{"formula": "Ge(001) surface with a 2×1 surface unit cell and Cl termination", "case": "reaction PH3(g) + Cl* → PH2* + HCl(g) (exchange with a surface group; the two bonds swap partners) at a surface Ge atom, 2.56 nm² surface cell", "xc": "ωB97M-V//r2SCAN+rVV10", "remark": "not checked against measurements", "ΔE‡ (from the adsorbed state) [eV]": 0.68, "transition state energy with respect to the isolated reactants [eV]": 0.48, "reverse activation energy from the adsorbed products [eV]": 0.51, "overall reaction barrier, maximum energy rise from any state to a subsequent state, including product desorption [eV]": 0.68}
{"formula": "F-covered α-cristobalite SiO₂(101), 4.9 F per nm²", "case": "etch step (*O)SiF3 + Cl(g) → *O• + SiClF3(g) (Cl• breaking the last Si-O back bond, from the Si side; once the site has reacted with 2 HF), 1.63 nm² surface cell", "xc": "HSE06-D3(BJ)//r2SCAN+rVV10 with a CCSD(T) cluster correction", "remark": "this method missed its lab check on barriers; semilocal DFT tends to lower or remove radicals' barriers", "barrier height measured from the adsorbed state [eV]": 2.05, "reverse activation energy from the adsorbed products [eV]": 0.63, "overall activation energy with desorption included, taken as the largest climb from any state to a later one [eV]": 2.05}